Simulation summary

InGa2AlN2As2 (Pm) by PBEsol+D3(BJ) → average DOS within approximately ±0.2 eV of the Fermi level 0.150 states/eV per atom